La₃Pd₂Al₄ (C2/m)
functional: r2SCAN
shear modulus: 36.3 GPa
Young's modulus: 92.9 GPa
Poisson ratio: 0.28
D_calc: 5.80 g/cm³
bulk modulus −V(∂P/∂V): 69.0 GPa
universal anisotropy index (5G_V/GR + KV/KR − 6): 0.21

BaSn₄(PO₄)₆ (R-3)
functional: r2SCAN
shear modulus: 52.6 GPa
Young's modulus: 126 GPa
Poisson ratio: 0.19
D_calc: 4.13 g/cm³
bulk modulus −V(∂P/∂V): 63.9 GPa
universal anisotropy index (5G_V/GR + KV/KR − 6): 0.53